First-principles data

| crystal | symmetry | theory | remark | enthalpy of formation [eV/atom] |
|---|---|---|---|---|
| Pb2Zn2S3Te | Pm | DFT-r2SCAN | - | -0.7 |
| Zr₅C | R3̄m | SG4 | - | -0.3 |
| MoHfS₂Te₂ | P6̄m2 | DFT-r2SCAN | doubtful: it includes the strain energy of another functional's geometry | -0.9 |
| Co₃IrNb₂ | R3̄m | DFT-r2SCAN | - | -0.1 |
| LiBaAs | P4/nmm | DFT-r2SCAN | - | -1.2 |
| ZnAu₂AlBa | I4̄m2 | r²SCAN+SOC | - | -0.6 |
| ordered LiSrBr₀.₅Cl₂.₅ | P1 | DFT-PBEsol | - | -2.2 |
| NbAlO₄ | I4₁md | r²SCAN+rVV10 | - | -3.1 |